| Formula | Case | Theory | Remark | Result |
|---|---|---|---|---|
| reaction Ti(CH3CH(CH3)O)* + H* → Ti* + CH3CH(CH3)OH* on Si-terminated C49-TiSi2(021) (axes a < c < b) | - | optB88-vdW//rev-vdW-DF2 | this method puts whole depositions too far uphill | reaction energy E_rxn, non-interacting separate adsorbates 1.97 eV |
| gas-phase dissociation GeMe3(NEtMe)⁺ → GeMe3 + NEtMe⁺ (rearranged) | - | ωB97M-V//ωB97X-D3(BJ) | not checked against measurements | dissociation energy at 0 K 1.25 eV |
| In-Ga-Zn oxide (amorphous, 3:2:1 metal atomic ratio) | Ga atom (bonded to 6 O; 3.62 Å from the defect) at interstitial H (charge -1; as H on metal; nearest metals In at 1.9 Å, In at 2.0 Å, Ga at 2.8 Å, Ga at 3.0 Å and In at 3.5 Å) | r2SCAN meta-GGA | not checked against measurements; a learned potential made the glass; the structure isn't a minimum in HSE06; usually not the lowest form at this charge; without the cell's charged background, about 0.2 eV higher per unit of positive charge; with the core hole its sign may differ | Ga 1s BE shift (initial state only) vs. mean Ga BE of the defect-free film -0.11 eV; Ga 1s binding energy shift in the initial-state approximation, relative to the same atom without the defect 0.16 eV |
| Al(C2H5)2F adsorbed on the Al-terminated RuAl(100) surface | - | optB88-vdW//rev-vdW-DF2 | the same calculation in rev-vdW-DF2 missed its lab check on binding energies | ΔG_ads (harmonic approximation, 200 °C, 10 Pa) -0.66 eV; ΔG_ads (harmonic approximation, 300 °C, 10 Pa) -0.36 eV; ΔG_ads (harmonic approximation, 400 °C, 10 Pa) -0.06 eV |
| gas-phase reaction As(NEt2)3 + NH3 → As(NH2)(NEt2)2 + HNEt2 | - | PBE0-D3(BJ) | not checked against measurements | 298 K reaction enthalpy 2.6 kJ/mol; entropy of reaction at 298 K and 1 bar 45 J/(mol K) |
| surface reaction BH2OC(CH3)(CHC(CH3)(O))_ads → acac_ads + BH2_ads on Ru(10-11) | acac: acetylacetonate | rev-vdW-DF2 | this method missed its lab check | activation energy from the adsorbed reactant 0.78 eV; transition-state level on the energy profile, with the gas-phase reactant as zero -2.13 eV |
| HfO2(-111) (monoclinic, clean surface) | C atom (in C4H12NSi; bonded to 3 H and Si; one of 2 alike) of reacted SiMe2(NMe2)2 (split into C4H12NSi (on Hf and O) and C2H6N (on Hf)), surface coverage 0.76 nm⁻² | r²SCAN ΔSCF on r²SCAN+rVV10 geometries | its lab check passed, but had no case like this; other products may be lower | C 1s core-level binding energy (CLBE, from the surface's pre-adsorption vacuum level, aligned to one measured peak) 289.90 eV |
| CCHCHCHCHC + O → CCHCHCHCC + OH reaction with all species adsorbed on Ir(111) | - | harmonic transition-state theory on RPBE//rev-vdW-DF2 | - | log10 of the forward rate coefficient in s⁻¹ per surface site at 200 °C, for unit coverages of the reactants -2.5; log10 of the forward rate coefficient in s⁻¹ per surface site at 300 °C, for unit coverages of the reactants 0.4; log10 of the forward rate coefficient in s⁻¹ per surface site at 400 °C, for unit coverages of the reactants 2.4; common logarithm of the rate constant of the back reaction in s⁻¹ per site, at 300 °C and unit coverages 2.0 |